crystal & space group & system & functional & remark & electron affinity χ [eV] \\
\hline
Zr2N2ClBr & R3m, no. 160 & freestanding sheet, 1L nanosheet & HSE06 & doubtful & 4.47 \\
SiGe & Pmma, no. 51 & (100) slab, H-capped slab of thickness 5.9 Å & vdW-DF-cx & - & 3.13 \\